The reaction Na-O + NH3 → Na-NH2 + H-O of one molecule with one Na-O bond in amorphous Na2Si2O5 network (at one 2.2 Å bond picked for a low transition state and for a low product, with the attacked Na bonded to 3 O, and the leaving O to 1 Si and 2 Na at angles of 87° and 145° to the bond, with the molecule beside it, before it reacts) was studied in r2SCAN+rVV10 (remark: a learned potential made the glass; other bonds change too), where its Na–O distance for the scissile bond (attacked to departing atom) equals 5.27 Å, its distance of the molecule's nitrogen atom from the attacked sodium atom equals 2.82 Å, its distance between the N of the molecule and the transferred H equals 1.04 Å and its leaving O–transferred H separation equals 1.86 Å.